r2SCAN predicts that Sc3Hf2Si4 (space group P41212) (remark: metallic, and in good metals electrons carry most of the heat) has a Pugh's ratio B/G of 1.61, a longitudinal speed of sound of 6.00 km/s, a transverse elastic wave velocity vt of 3.50 km/s, an average elastic wave velocity vm of 3.88 km/s, a TD of 437 K and an amorphous limit of the lattice thermal conductivity of 1.0 W m⁻¹ K⁻¹.
r2SCAN+rVV10 predicts that Sc12Ir3Br16 (space group P-1) has a Sc 3d orbital occupancy per atom of 1.8, an occupied Sc 3d band center relative to the Fermi level of -2.75 eV, an Ir 5d orbital occupancy per atom of 7.9, an occupied Ir 5d band center relative to the Fermi level of -3.02 eV, a Br 4p orbital occupancy per atom of 5.4 and an occupied Br 4p band center relative to the Fermi level of -4.54 eV.
r2SCAN gives MnNi14Al (space group P4/mmm) a nearest-neighbour Ni–Ni distance of 2.45 Å, a minimum Mn–Ni interatomic distance of 2.48 Å and a minimum Ni–Al interatomic distance of 2.48 Å.
r2SCAN + SOC predicts that BaZnAs2O7 (space group P21/c) has a valence-band spin splitting of 0.00 meV, a coefficient α of the SOC-induced valence-band spin splitting of 0.00 eV Å, a conduction-band spin splitting Δc of 0.00 meV and a linear spin-splitting coefficient of the conduction band of 0.00 eV Å.
r2SCAN predicts that Co6ZnIn5 (space group Cmmm) has an In 5p orbital occupancy per atom of 2.5 and an occupied In 5p band center relative to the Fermi level of -4.06 eV.
r2SCAN shifted to the HSE06 gap gives NaSrBeF5 (space group C2/c) a direct absorption onset at α = 1 μm⁻¹ of 8.69 eV, a calculated optical absorption onset relative to Eg of 0.12 eV, a direct absorption onset at α = 10 μm⁻¹ of 10.17 eV, a direct optical absorption coefficient α at λ = 589 nm of 0.00 per μm and an ideal solar cell efficiency for a 0.5 μm thick absorber with direct absorption only of 0.0 %.
r2SCAN predicts that FeIr2Al3 (space group P4/mmm) has a shear modulus G of 146 GPa, a Young's modulus E of 362 GPa, a Poisson's ratio of 0.24, a crystal density of 11.3 g/cc, an incompressibility K of 234 GPa and a universal elastic anisotropy index of 0.01.
r2SCAN+U shifted to the HSE06 gap predicts that TlUCl6 (space group C2/m) has a n(589 nm) at 24° from the a axis of 1.91, an index of refraction along b at a wavelength of 589 nm of 1.93 and a refractive index at 44° from [001] at a wavelength of 589 nm of 1.95.
r2SCAN+U gives Li3CrO4 (space group P212121) an elastic tensor component C44 of 32.3 GPa, an elastic tensor component C55 of 36.3 GPa and an elastic tensor component C66 of 43.9 GPa.
r2SCAN gives CoInNbS3 (space group P21/m) a bulk modulus of 36 GPa.
r2SCAN gives NiPd5Au6 (space group Immm) an electronic density of states at the Fermi level N(EF) of 0.48 per eV per atom.
r2SCAN predicts that ScCoGa (space group C2/m) has a total magnetic moment per atom of 0.0 μ_B/atom.
r2SCAN predicts that HfZrNi4Al2 (space group P-6m2) has a L* of 72, a colour parameter a* of 0.00, a b* value of -5 and a chroma C* of 5.
r2SCAN predicts that La3Au2In (space group P4/mmm) has an absorption cross section per unit volume of a small sphere in water from 400 to 700 nm of 25 μm²/μm³ and an absorption cross section per unit volume of a small sphere in water from 700 to 1350 nm of 5.6 μm²/μm³.
r2SCAN+rVV10 gives Na4UPu3Se8 (space group R-3m) a calculated band gap Eg of 0.2 eV.
r2SCAN gives SmMn4Al8 (space group I4/mmm) a formation energy of -0.4 eV/atom.
r2SCAN+rVV10 gives Ag2PtI6 (space group P-31m) a volume of 34 Å³/atom.
r2SCAN gives AgBiO(SeO4) (space group C2/c) an energy above the convex hull of 126 meV/atom, a cohesive energy per atom of 3.46 eV/atom, a crystal density of 5.94 g/cc and an energy of formation including the spin-orbit interaction of -0.664 eV/atom.
r2SCAN predicts that Mg2WPt9 (space group P4/mmm) has an absorption cross section per unit volume of a small sphere in water from 400 to 700 nm of 9.6 μm²/μm³ and an absorption cross section per unit volume of a small sphere in water from 700 to 1350 nm of 2.9 μm²/μm³.
HSE06 predicts that Ag2MgSiSe4 (space group I-42m) has a calculated band gap Eg of 1.8 eV.
r2SCAN predicts that CrNi2B4 (space group Immm) has a Cr 3d orbital occupancy per atom of 5.0, an occupied Cr 3d band center relative to the Fermi level of -3.10 eV, a Ni 3d orbital occupancy per atom of 8.7, an occupied Ni 3d band center relative to the Fermi level of -3.00 eV, a B 2p orbital occupancy per atom of 2.7 and an occupied B 2p band center relative to the Fermi level of -6.06 eV.
r2SCAN+rVV10 predicts that C12H24N2O2 (space group P21/c) has a size of the N NMR quadrupolar coupling CQ of 4.32 MHz and a highest ν_NQR(N) of 3.54 MHz.
r2SCAN gives TiTa2 (space group P42/mnm) a Fermi-level DOS including spin-orbit effects of 0.99 per eV per atom and a cohesive energy with SOC of 6.52 eV/atom.
r2SCAN gives CuGa (space group C2/m) an elastic tensor component C44 of 55.3 GPa, an elastic tensor component C55 of 69.5 GPa, an elastic tensor component C66 of 63.0 GPa, an elastic tensor component C15 of 7.9 GPa, an elastic tensor component C25 of -5.6 GPa and an elastic tensor component C35 of -0.7 GPa.